First-principles data

gallium niobate (Pnc2)
functional: DFT-HSE06
computed energy band gap: 4.71 eV

Cu3In2Bi (Amm2), at 10 GPa
functional: DFT-PBEsol
computed energy band gap: 0.00 eV